First-principles data

SnZnS₂, substitutional Cu impurity at the Zn site (CuZn) in a sheet, substituted fraction x = 1/8
functional: HSE12
remark: doubtful
electron affinity: 5.34 eV